Simulation summary

Q: What does TM give for a S_Te center in Rb4HfTe4 in I-42m (1 out of 16) (remark: doubtful: it includes the strain energy of another functional's geometry)?
A: The substitutional energy is -0.78 eV.

Task: estimate the r2SCAN+SOC result for a Bi_As center (9-fold site) in SrRh6As4 in P-6m2 (1 out of 12).
Answer: substitutional energy 2.06 eV

Task: estimate the HSE06 result for an O_N center (next to 3 In, 1 Sc and 2 Y) in YScInN3 in P2/m (1 out of 12).
Answer: substitutional energy -2.37 eV

Task: estimate the r2SCAN result for a Co_Os center in Li4OsH6 in R-3c (1 out of 4).
Answer: substitutional energy 1.34 eV

Q: What does PET-OMat-S+D3(BJ) (machine-learned potential) give for a Ta_Sn center (site 2 of 2) in SnS2 in R-3m (1 out of 12)?
A: The substitutional energy is -1.26 eV.

Q: What does PBEsol give for an Al_Ge center in PdPtGe in P63mc (1 out of 12)?
A: The substitutional energy is -0.84 eV.

Task: estimate the r2SCAN result for a Sr_Ac center in AcScO3 in Imma (1 out of 8).
Answer: substitutional energy 3.85 eV

Task: estimate the LDA result for Pb substituting for In (6-fold site) in a sheet of In3Se4 (1 in 12).
Answer: substitutional energy 0.34 eV